When (Ca, Zr)-codoped w-GaN with Ca on 8.33% and Zr on 8.33% of cation sites ((0001) film at +2% biaxial strain, one quasi-random Ga40Ca4Zr4N48 cell) is calculated with r²SCAN+rVV10, the cell volume divided by the number of cation sites is 24.74 Å^3, the ratio of lattice constants c/a is 1.546, the average internal parameter u is 0.3885 and the mean biaxial stress (tension positive) is 6.5 GPa.
When rock salt Ga0.75Sc0.25N with B on 12.5% of the cation sites (stress-free, one quasi-random Ga30Sc12B6N48 cell) is calculated with r²SCAN+rVV10, the cell volume divided by the number of cation sites is 20.03 Å^3.
When lanthanum- and scandium-doped Pca2_1 HfO2 with the two dopants on 3.12% and 3.12% of the cation sites respectively and 1.56% of the O sites vacant for charge compensation (stress-free, one quasi-random Hf30LaScO63 cell, uniform polarization reversal through the tetragonal structure) is calculated with r²SCAN+rVV10 (remark: the tetragonal structure is distorted), the transition-state volume per cation is 33.59 Å^3 and the calculated E_gap (at the transition state) is 4.5 eV.
When rock salt AlN with Ca on 16.7% of the cation sites and Ta on 8.33% of the cation sites (stress-free, one quasi-random Al36Ca8Ta4N48 cell) is calculated with r²SCAN+rVV10, the cell volume divided by the number of cation sites is 19.17 Å^3.
We ran r²SCAN+rVV10 on the polar Pca2₁ phase of Hf0.5Zr0.5O2 with 3.12 cat.% Ta and N on 1.56% of anion sites (stress-free, one quasi-random Zr16Hf15TaO63N cell, uniform polarization reversal with oxygen crossing the cation planes, through Pbcm) and found that its transition-state volume per cation is 32.66 Å^3 and its calculated E_gap (at the transition state) is 4.1 eV.
When the polar Pca2₁ phase of HfO2 with 3.12 cat.% Ta and N on 1.56% of anion sites (stress-free, one quasi-random Hf31TaO63N cell, uniform polarization reversal through the tetragonal structure) is calculated with r²SCAN+rVV10, the transition-state volume per cation is 33.12 Å^3 and the calculated E_gap (at the transition state) is 4.3 eV.
When tetragonal (P42/nmc) ZrO2 (clamped to the polar phase's (101) plane at 0% biaxial strain, in its own lowest orientation) is calculated with r²SCAN+rVV10, the cell volume divided by the number of cation sites is 33.56 Å^3 and the mean biaxial stress (tension positive) is -0.5 GPa.
When wurtzite Al0.75Sc0.25N with Y on 16.7% of the cation sites ((0001) film at 0% biaxial strain, one quasi-random Al28Sc12Y8N48 cell, lowest unconstrained path found for polarization reversal in 48 formula units) is calculated with r²SCAN+rVV10, the transition-state volume per cation is 24.84 Å^3, the axial ratio c/a at the transition state is 1.524 and the calculated E_gap (at the transition state) is 3.1 eV.
We ran r²SCAN+rVV10 on nonpolar layered hexagonal AlN with its layers held flat and hafnium substituting for 8.33% of the cations and carbon for 8.33% of the anions (stress-free, one quasi-random Al44Hf4C4N44 cell) and found that its cell volume divided by the number of cation sites is 20.39 Å^3 and its ratio of lattice constants c/a is 1.271.
When samarium-doped tetragonal ZrO2 (space group P42/nmc) with Sm on 18.8% of its cation sites and compensating vacancies on 4.69% of its O sites (stress-free, one quasi-random Zr26Sm6O61 cell) is calculated with r²SCAN+rVV10 (remark: the tetragonal cell is distorted, and is tetragonal only on average; nearer to cubic than to tetragonal), the cell volume divided by the number of cation sites is 34.62 Å^3.
We ran r²SCAN+rVV10 on wurtzite AlN with Zn on 8.33% of the cation sites and Si on 8.33% of the cation sites ((0001) film at +2% biaxial strain, one quasi-random Al40Zn4Si4N48 cell) and found that its cell volume divided by the number of cation sites is 21.35 Å^3, its ratio of lattice constants c/a is 1.558, its average internal parameter u is 0.3861 and its mean biaxial stress (tension positive) is 8.7 GPa.
We ran r²SCAN+rVV10 on zinc blende Al0.67Sc0.33N with La on 4.17% of the cation sites (stress-free, one quasi-random Al30Sc16La2N48 cell) and found that its cell volume divided by the number of cation sites is 24.01 Å^3.